Computed values

GeSc<sub>2</sub>Te<sub>4</sub> (R3m) was studied in LDA, where its heat of formation equals -0.9 eV atom⁻¹.

Within GGA-PBE, PtRu$_{3}$GeSi$_{3}$ (#6) is found to have a heat of formation of -0.5 eV atom⁻¹.

Within SevenNet-0 (machine-learned potential), C<sub>3</sub>Ge<sub>3</sub>PbSi<sub>5</sub> (Cm) is found to have a heat of formation of 0.2 eV atom⁻¹.

Within SevenNet-0 (machine-learned potential), CdZnO2 (P3m1) is found to have a heat of formation of -1.2 eV atom⁻¹.

Within LDA, BrFTl<sub>2</sub> (P4/mmm) is found to have a heat of formation of -1.3 eV atom⁻¹.

Within GGA-PBEsol, LaO<sub>4</sub>RbTi (I4mm) is found to have a heat of formation of -3.0 eV atom⁻¹.

ordered Hf<sub>0.5</sub>Zr<sub>0.5</sub> (P-6m2) was studied in GGA-PBEsol, where its heat of formation equals 0.0 eV atom⁻¹.

Within vdW-DF-C09, ordered In<sub>0.8</sub>Al<sub>0.2</sub>As (R3m) (remark: doubtful: it includes the strain energy of another functional's geometry) is found to have a heat of formation of -0.2 eV atom⁻¹.

Within MACE-MPA-0 (machine-learned potential), Nb<sub>2</sub>ReZr (P2/m) is found to have a heat of formation of -0.1 eV atom⁻¹.

Within GGA-PBE, trirutile-type MgO<sub>6</sub>Ta<sub>2</sub> is found to have a heat of formation of -2.8 eV atom⁻¹.

Within MACE-MPA-0 (machine-learned potential), MoN<sub>2</sub>Nb (P-3m1) is found to have a heat of formation of -0.7 eV atom⁻¹.

Within LDA, CoGeNiSi (Pm) is found to have a heat of formation of -0.5 eV atom⁻¹.

wurtzite AsB was studied in GGA-PBE, where its heat of formation equals 0.0 eV atom⁻¹.

Within GGA-PBEsol, ordered Sc<sub>0.5</sub>Al<sub>0.5</sub>N (P4/mmm) is found to have a heat of formation of -1.5 eV atom⁻¹.

Within GGA-PBE, ordered CuS<sub>0.5</sub>Se<sub>0.5</sub> (P3m1) (remark: doubtful: it includes the strain energy of another functional's geometry) is found to have a heat of formation of -0.2 eV atom⁻¹.

Au5Ni3Sn8 (P-3m1) was studied in GGA-PBE, where its heat of formation equals -0.1 eV atom⁻¹.